First-principles data

Task: estimate the RPBE//rev-vdW-DF2 result for AlH2F* → AlHF* + H* on Mo(110) (remark: this method puts whole depositions too far uphill).
Answer: reaction energy (each species adsorbed separately) -0.11 eV

Q: What does r2SCAN+rVV10 give for an N atom (in C2H6N; bonded to 2 C, and to Zr of the surface) of the adsorbed product of the step Hf(NMe2)4 → Hf(NMe2)3* + NMe2* on clean m-ZrO2(-111) (coverage 0.75 per nm²) (remark: the product may have lower forms)?
A: The bond length N-C is 1.45 Å, the bond length N-Zr (to the surface) is 2.09 Å and the height above the adsorbate-free surface's top heavy atom is 1.3 Å.

Task: estimate the transition-state theory on rev-vdW-DF2//r2SCAN+rVV10 result for the reaction SiH4(g) → SiH3* + H* (dissociative adsorption; SiH3 goes to the P atom and H to the Ga atom) at the two atoms of one dimer (bare Ga and bare P) on clean GaP(001)-(2×4) in the mixed-dimer model (2.36 nm² cell) (remark: r2SCAN+rVV10 missed its lab check on barriers).
Answer: log10 of the rate of crossing the barrier in s⁻¹ (from the gas at 1 Torr, per free site, 400 °C) -1.1, log10 of the rate of crossing the barrier in s⁻¹ (from the gas at 1 Torr, per free site, 550 °C) -0.3 and log10 of the rate of crossing the barrier in s⁻¹ (from the gas at 1 Torr, per free site, 700 °C) 0.2

Q: What does ωB97M-V/C-PCM//B3LYP-D4 with no outer waters give for the aqueous binding of C2O4²⁻ to [Pt(H2O)4]²⁺ yielding [Pt(C2O4)(H2O)2] + 2 H2O (ligand, in any protonation state: oxalate) (remark: the same calculation in ωB97M-V/SMD missed its lab check)?
A: The log10 of the binding constant at 25 °C is 36.4.